Formula; Space group; System; Theory; Remark; Result
nickel vanadium oxide NiVO4; C2/c; -; EV93; -; magnetic moment 0.17 μB per atom
Ta2Mo2S5Se3; P3m1; point defect Nb_Ta (next to 3 S and 3 Se), 1-in-6 replacement; rVV10; -; DOS within ~0.4 eV of E_F 0.395 states/eV per atom
Hf2ZrC2N; Cm; -; r²SCAN; -; mean atomic volume 12.4 Å³/atom
CaCuIn; P-62m; (10-10) surface, 6.4 Å film; PBEsol; doubtful; DOS within ~0.2 eV of E_F 0.529 states/eV per atom